TiSi (titanium silicide) in Cmmm, #65, [001] axis strained by -3.6%, remaining dimensions unchanged | PBE | lowest optical phonon at the zone centre (negative if imaginary): 152.7 cm⁻¹
Zr₂CN in P4/mmm, #123 | PBE | density of states within about 0.4 eV of the Fermi level: 0.252 states/eV per atom | energy relative to the R-3m order: -1.364 meV/atom
Na₂FeVF₇ (sodium iron vanadium fluoride) in Ima2, #46 | PBE+U | largest spin moment on one atom: 3.780 μB
LiCuIn₂S₄ (lithium copper indium sulfide) in I4̄, #82 | r²SCAN | hole mass (harmonic mean over directions): 0.595 m_e
Sr2HfNbO6 in P4/m | MACE-MPA-0 (machine-learned potential) | elastic constant C44: 69.85 GPa | Poisson's ratio (Hill average): 0.273 | longitudinal speed of sound in a polycrystal: 6.279 km/s | transverse speed of sound in a polycrystal: 3.507 km/s | elastic Debye temperature: 484.9 K
ordered CdSe₀.₅Te₀.₅ in P3m1, #156 | PBEsol | calculated band gap: 0.15 eV
orthorhombic perovskite NiNaF₃ | r²SCAN | net moment: 0.00 μB per atom [experiment: NiNaF3 (phase not stated): saturation moment per atom = 0.0118 μB (in a saturating field, 77 K, weak ferromagnetic moment of canted antiferromagnet)]
BaSe in Fm-3m, on the lattice of BaTe | r²SCAN | static permittivity: 23.5